{"compound": "amorphous InGaZnO4 with 6.9 OH per nm²", "system": "band of the rock of SiH3 bonded to O (mixed with the skeletal bend at SiH3 bonded to O; 2 modes per cell) at the reacting site before the step O-SiH3* + H2O → O-SiH2(OH)* + H2 (earlier: SiH3(NiPr2) binds at O-H and loses NiPr2 as HNiPr2), 1.2 nm² cell", "method": "DFT-PBEsol", "remark": "not checked against measurements; one small patch, and a learned potential made the glass", "IR intensity per cell with the field normal to the surface [km/mol]": 27}
{"compound": "4H-SiC", "space_group": "P63mc", "system": "B on C's site next to S on C's site, 4H polytype, charge 0, spin 1/2, on the hexagonal site of C and the quasi-cubic site of C, about C1 symmetry, nucleus: Si with 4 C at 1.88 to 1.90 Å, 2.73 Å from the atom with the most spin", "method": "r²SCAN on HSE06 geometries", "remark": "probably depends on the cell's size", "Voronoi spin population of the atom [electrons]": 0.059}